DFT results

When LiNbO3-type ZnGeO3 (R3c) is calculated with DFT (r2SCAN) (remark: without LO-TO splitting), the highest phonon wavenumber at q = 0 (without LO–TO splitting) is 751 cm-1.
When Mg2GeSiAs4 (I-4) (on the lattice of Mg2SnSiAs4) is calculated with hybrid DFT (HSE06) (remark: without LO-TO splitting), the highest phonon wavenumber at q = 0 (without LO–TO splitting) is 365 cm-1.
When TiSeTe (P63mc) is calculated with rVV10 (remark: without LO-TO splitting), the highest phonon wavenumber at q = 0 (without LO–TO splitting) is 285 cm-1.
We ran PET-OMat-S (machine-learned potential) on Sr2BiCl (R-3m) (remark: without LO-TO splitting) and found that its highest phonon wavenumber at q = 0 (without LO–TO splitting) is 124 cm-1.
We ran DFT (r2SCAN) on Na2InAlSe4 (I-4) (remark: without LO-TO splitting) and found that its highest phonon wavenumber at q = 0 (without LO–TO splitting) is 364 cm-1.
When 1T-NbSe2 (P-3m1) (-0.75% uniaxial strain parallel to [1-100]) is calculated with HSE06+D3(BJ) (remark: without LO-TO splitting), the highest phonon wavenumber at q = 0 (without LO–TO splitting) is 337 cm-1.
When AlB2-type ScB2 (P6/mmm) (ε_biax = +1.6% in the (0001) plane, all other strains zero) is calculated with PET-OMat-S (machine-learned potential) (remark: without LO-TO splitting), the highest phonon wavenumber at q = 0 (without LO–TO splitting) is 709 cm-1.
When In3GaO6 (R3) is calculated with DFT (PBEsol) (remark: without LO-TO splitting), the highest phonon wavenumber at q = 0 (without LO–TO splitting) is 609 cm-1.
When MgAgCu2 (I4/mmm) is calculated with hybrid DFT (HSE06) (remark: without LO-TO splitting), the highest phonon wavenumber at q = 0 (without LO–TO splitting) is 260 cm-1.
We ran PBEsol+U on NiSnF6 (R-3) (pressure: 5 GPa) (remark: without LO-TO splitting) and found that its highest phonon wavenumber at q = 0 (without LO–TO splitting) is 577 cm-1.
We ran DFT (r2SCAN) on SnGe (P3m1) (-0.75% biaxial strain in the (11-20) plane) (remark: without LO-TO splitting) and found that its highest phonon wavenumber at q = 0 (without LO–TO splitting) is 257 cm-1.
When CoPt3 (C2/m) is calculated with MEAM (force field) (remark: without LO-TO splitting), the highest phonon wavenumber at q = 0 (without LO–TO splitting) is 199 cm-1.